r2SCAN on HSE06 geometries predicts that a Mn atom occupying a Zn lattice site (Mn_{Zn}) in wurtzite ZnO (P63mc, hexagonal) (charge +2, spin 3/2, about Cs symmetry, nucleus: Zn with 4 O at 1.93 to 2.13 Å, 3.32 Å from the atom with the most spin, mean of 2 alike) (remark: the isotropic part lacks core polarization) has an a_iso(⁶⁷Zn) of 2.87 MHz and an axial component (A∥ − A_iso)/2 of the ⁶⁷Zn hyperfine tensor of 0.23 MHz.

DD-PBE0 on HSE06 geometries gives an Al atom occupying a Zn lattice site complexed with interstitial O (Al_{Zn}–O_{i}) in InGaZnO4 (P2/m, monoclinic) (Ga and Zn ordered in rows, charge 0, spin 1/2, about C1 symmetry, nucleus: Zn with 5 O at 2.00 to 2.22 Å, 2.38 Å from the atom with the most spin) (remark: this charge is never the stable one; the isotropic part lacks core polarization) an a_iso(⁶⁷Zn) of -7.83 MHz and an axial component (A∥ − A_iso)/2 of the ⁶⁷Zn hyperfine tensor of 1.51 MHz.